Simulation summary

## Cd4Hg2Se5Te in P3m1
HSE06 results
computed largest energy gap near the Fermi level: 0.346 eV
computed HOMO-LUMO energy gap ΔEHL: 0.346 eV

## TaScMgO5 in Amm2, nitrogen substitutional on oxygen (NO) (site 2 of 6), 1-in-30 replacement
PBEsol results
computed largest energy gap near the Fermi level: 3.153 eV
computed HOMO-LUMO energy gap ΔEHL: 0.319 eV

## Sc2HfGa in P4/mmm, (110) surface, 4.5 Å film
PBEsol+SOC results
WF: 3.66 eV

## MgVRuCo in F-43m
MVS results
near-Fermi-level density of states (DOS, window half-width ≈ 0.4 eV): 0.442 states/eV per atom

## radium fluoride (RaF2) in Fm-3m, (110)-oriented surface, slab thickness = 6.7 Å
PBEsol results
surface formation energy: 0.42 J/m²

## rutile VO2 in P42/mnm, (001) surface, 4.2 Å film
PBEsol results
total magnetic moment per atom: 0.11 μB per atom

## Al5Ni (10-10) surface in P-3m1, slab thickness = 9.8 Å
LDA results
WF: 4.11 eV

## wurtzite zinc sulfide in P63mc, rhenium substitutional on zinc (ReZn), 1-in-24 replacement
PBEsol results
total spin magnetic moment of the cell: 1 μ_B
max. atomic spin moment ms: 0.390 μ_B